{"compound": "FrLiSnF6", "space_group": "P312", "method": "r²SCAN shifted to the HSE06 gap with spin–orbit coupling", "long-wavelength index of refraction": 1.43, "optical permittivity ε_opt": 2.04, "n(589 nm)": 1.44, "optical birefringence (λ → ∞)": 0.004, "birefringence at 589 nm": 0.004, "reciprocal dispersive power": 79}
{"compound": "K2Ba3Br8", "space_group": "Cmmm", "method": "r²SCAN+rVV10", "Ba–Br nearest-neighbor distance [Å]": 3.17, "K–Br nearest-neighbor distance [Å]": 3.23}